Computed values

[r²SCAN+D3(BJ)] C6H2B2Cl2O4 (No. 2), at p = 2 GPa: mean electron effective mass = 1.55 m_e
[r²SCAN+D3(BJ)] C9F5N (P-1): mean electron effective mass = 1.68 m_e
[DFT (r2SCAN)] Cr2CuIO6 (No. 146): mean electron effective mass = 1.16 m_e
[hybrid DFT (HSE06)] Sr3As2 (Fdd2): mean electron effective mass = 0.22 m_e
[DFT (LDA)] C7H8S (P21), +3.6% biaxial strain in the (010) plane: mean electron effective mass = 1.59 m_e
[DFT-PBEsol] Sr4MgZnSb4 (Cm), -0.75% biaxial strain in the (001) plane: mean electron effective mass = 0.28 m_e
[DFT (LDA)] Al6Si5 (No. 167), uniaxial ε_[0001] = +2%, ε_⊥ = 0: mean electron effective mass = 0.23 m_e
[DFT (r2SCAN)] Sn2CdMgCs4 (No. 8): mean electron effective mass = 0.49 m_e
[HSE06+D3] C7H7NO2S4 (No. 14), at p = 2 GPa: mean electron effective mass = 2.62 m_e
[DFT (r2SCAN)] Ba2As2O7 (C2/m): mean electron effective mass = 0.52 m_e
[DFT (r2SCAN)] delafossite CuYO2 (No. 166), +1% equibiaxial strain in (0001): mean electron effective mass = 0.69 m_e
[DFT (r2SCAN)] NiN4H6O4 (No. 12): mean electron effective mass = 2.79 m_e
[DFT-PBEsol] Ca4Cd2As2BiSb (No. 8), at the lattice parameters of Ca4Mg2As2BiSb: mean electron effective mass = 0.09 m_e
[DFT-PBEsol] Cd3ZnSTe3 (R3m) (remark: doubtful: the gap is so narrow that the bands may be inverted): mean electron effective mass = 0.06 m_e
[DFT-PBEsol] AuCu3S2 (No. 155), ε_[0001] = +4.5%, uniaxial: mean electron effective mass = 0.60 m_e
[r²SCAN+D3(BJ)] Ta3Bi4LiO14 (No. 15): mean electron effective mass = 1.34 m_e
[hybrid DFT (HSE06)] Hf2LaNaO6 (No. 146): mean electron effective mass = 1.23 m_e
[r²SCAN+rVV10] Nb2SrBa3O9 (No. 164) (remark: doubtful: the result may have an error that comes from the set-up or the analysis): mean electron effective mass = 0.88 m_e
[PBEsol+D3(BJ)] AlGaS2Se (Cmc21), -1.6% biaxial strain in the (010) plane (remark: doubtful): mean electron effective mass = 0.51 m_e
[SCAN+rVV10] AlNaSe2 (No. 122), ε_[110] = +1.6%, uniaxial: mean electron effective mass = 0.24 m_e
[r²SCAN+D3(BJ)] C28H24N2O4S4 (No. 2), at p = 1 GPa: mean electron effective mass = 1.85 m_e
[DFT (r2SCAN)] BeCd7S6Se2 (No. 156): mean electron effective mass = 0.16 m_e
[DFT-PBEsol] Al4CaBaSe4Te4 (No. 21), uniaxial ε_[010] = +1.5%, ε_⊥ = 0: mean electron effective mass = 0.40 m_e
[DFT (r2SCAN)] AgInGeSe4 (I-4): mean electron effective mass = 0.15 m_e
[mBEEF] MgAgAlSe3 (Cm): mean electron effective mass = 0.21 m_e
[r²SCAN+D3(BJ)] C12H10Cl2ZnN2O4 (P-1): mean electron effective mass = 2.48 m_e
[DFT (r2SCAN)] Li2MgSiTe4 (No. 121): mean electron effective mass = 0.39 m_e
[hybrid DFT (HSE06)] InCuMg2Se4 (No. 82), at p = 6 GPa: mean electron effective mass = 0.18 m_e
[DFT (r2SCAN)] Sn3HfO8 (No. 3), at p = 3 GPa: mean electron effective mass = 0.31 m_e
[SCAN+rVV10] Al4In2P5Sb (No. 156): mean electron effective mass = 0.36 m_e
[DFT (r2SCAN)] TiSnPb2O6 (No. 225), +2.25% equibiaxial strain in (001): mean electron effective mass = 0.28 m_e
[DFT (r2SCAN)] cubic CaSiO3 perovskite (Pm-3m), -2.25% biaxial strain in the (001) plane, other dimensions held: mean electron effective mass = 0.41 m_e